First-principles data

palladium(II) nitrate (P21/c, no. 14)
functional: r2SCAN and r2SCAN+rVV10
electronic permittivity: 3.79
ionic permittivity: 1.17
refractive index: 1.95
birefringence: 0.319
reflectance below the gap: 0.103
electronic polarisability: 12.1 Å³ per formula unit